Calculated properties

According to HSE, the (100) surface of MgZn₂SSe₂ (I4̄m2, tetragonal) (7.9 Å film) has an E_vac − E_VBM of 6.62 eV.
According to GFN1-xTB (tight binding), a neutral Si vacancy (site 7 of 7) in Si7C5 (Pm) (24-atom cell) has an average DOS within approximately ±0.4 eV of the Fermi level of 0.193 states/eV per atom.
According to HSE, W substituting for Zr (site 2 of 2) in Zr3CrSe6 (R-3) (1 in 9) has a net spin magnetic moment per cell of 10.26 Bohr magnetons and a largest single-site spin moment (m_max) of 3.880 Bohr magnetons.
At the HSE level, lead incorporated on the aluminum sublattice (Pb_Al) (site 3 of 5) in InAl₅Sb₆ (Pm, monoclinic) (1 in 10) shows a calculated energy gap between occupied and unoccupied states of 0.000 eV.
At the DFT-LDA level, a neutral antimony vacancy (V_Sb) (next to 1 Al and 3 Ga) in Ga₃AlP₂Sb₂ (Pm, monoclinic) (32-atom cell, from the pure elements) (remark: doubtful: it includes the strain energy of another functional's geometry) shows a defect formation enthalpy ΔHf of 2.78 eV.
According to HISS, the (101̄1) surface of aluminum diboride (P6/mmm, hexagonal) (14.2 Å film) has a calculated band gap Eg of 0.00 eV.
According to PET-OMat-S (machine-learned potential), the (001) surface of Ca₃FeN₃ (Cmcm, orthorhombic) (5.0 Å film) has a surface energy γ of 0.68 J m-2.
At the r²SCAN level, Ga substituting for Sn (6-fold site) in CaSn2O4 (Imma) (1 in 8) shows a lattice parameter a of 6.193 Å, a cell parameter along the b axis of 7.326 Å, a cell length c of 9.038 Å, a mean distance between the dopant and its 6 nearest neighbours of 2.035 Å and a relative change in volume per atom of -4.807 %.
At the HSE level, lithium incorporated on the silver sublattice (Li_Ag) in YRhAuAg (Pmmm, orthorhombic) (1 in 8) (remark: doubtful) shows an average DOS within approximately ±0.4 eV of the Fermi level of 0.178 states/eV per atom.
According to MS-B86bl, the (100) surface of Mg7InSn2 (I4/mmm) (9.6 Å film) has a vacuum work function of 3.50 eV.
At the SOGGA level, platinum incorporated on the ruthenium sublattice (Pt_Ru) in Nb₄VRu (P4/mmm, tetragonal) (1 in 4) shows an average DOS within approximately ±0.4 eV of the Fermi level of 0.933 states/eV per atom.
According to HSE, Re substituting for Ni in wolframite-type NiMoO4 (P2/c) (1 in 4) (remark: not the ground state; doubtful: the result may have an error that comes from the set-up or the analysis) has a largest single-site spin moment (m_max) of 1.718 Bohr magnetons.
At the vdW-DF3-opt1 level, neutral yttrium on the palladium site (Y_Pd) (4-fold site) in YPd₆Ga₄ (P6̄m2, hexagonal) (33-atom cell) shows an average DOS within approximately ±0.4 eV of the Fermi level of 0.411 states/eV per atom.
According to DFT-LDA, neutral interstitial oxygen (Oᵢ) in iridium trioxide (R3̄c, rhombohedral) (32-atom cell, O-rich) (remark: doubtful: it includes the strain energy of another functional's geometry) has a defect formation enthalpy ΔHf of 1.53 eV.
According to DFT-LDA, PbCd2SeTe2 (Cm) has a calculated band gap Eg of 1.09 eV.
According to HSE, the (100) surface of strontium molybdate (Cmcm, orthorhombic) (3.8 Å film) has a conduction band minimum below the vacuum level of 2.30 eV.